Computed values

compound; symmetry; system; theory; remark; result
W2MoC3 (tungsten molybdenum carbide); P-6m2; phosphorus replacing carbon (next to 3 Mo and 3 W), with 8.33% phosphorus; PBE; -; density of states within about 0.4 eV of the Fermi level 0.178 states/eV per atom
TiHfZrNbO8; Pmmm; -; PBEsol; doubtful; "density of states within about 0.4 eV of the Fermi level 0.297 states/eV per atom; spin polarisation near the Fermi level 23.75 %"
ordered W0.5Mo0.5SeTe; P-6m2; neutral molybdenum-on-tellurium antisite defect, 24-atom supercell, elemental reference states; PBE; doubtful: it includes the strain energy of another functional's geometry; defect formation energy 3.5 eV
ordered Hg0.4Zn0.6S; R3m; (11-20) face, film 3.9 angstroms in thickness; PBEsol; -; ionization potential 5.9 eV
SrAuSi3 (strontium gold silicide); I4mm; -; PBE; -; energy of formation -0.4 eV per atom
GaBP2; R3m; (11-20) surface, 5.3 Å film; PET-OMat-S (machine-learned potential); -; surface energy 0.7 J/m²
Tl3ClBr2; P-6m2; -; PBEsol; -; "lattice constant a 4.424 Å; lattice constant c 11.98 Å"
NaBiSSe; R3m; (11-20) face, film 8.3 angstroms in thickness; revPBE; -; theoretical smallest direct gap 1.947 eV